DFT results

## Ru(0001) with one hcp-bound O atom per four top-layer Ru atoms (2×2 periodicity), surface Ru atom (bonded to O and 9 Ru, and to Br of the adsorbate; 1.1 Å below the adsorbate-free surface's top heavy atom; one of 3 alike) beside reacted TiBr4 (split into Br3Ti (on O and Ru) and Br (on Ru)), 0.99 nm⁻² coverage
PBEsol ΔSCF on r2SCAN+rVV10 geometries results
remark: its lab check passed, but had no case like this; other products may be lower
Ru 3d5/2 core-level binding energy relative to EF (calibrated against one experimental peak): 280.18 eV
EB(Ru 3d5/2) − EB(substrate Ru 3d5/2): 0.19 eV